Zr3Bi2Te [Cmcm] by r2SCAN -> cell volume per atom 25 A^3/atom
MgAg2SiTe4 [I-42m] by r2SCAN+SOC -> magnitude of the valence-band spin splitting 1 meV, α (VB spin splitting) 0.16 eV Å, CB spin splitting 0.00 meV, conduction-band spin-splitting coefficient α 0.08 eV Å
Ra3Ti3O8 [P-1] by r2SCAN+U -> nearest-neighbour bond length d(Ti–O) 1.86 Å, nearest-neighbour bond length d(Ra–O) 2.85 Å
triplite-type Co2PO4F by HSE06 -> highest Co on-site moment magnitude within atom-centered spheres 2.64 Bohr magnetons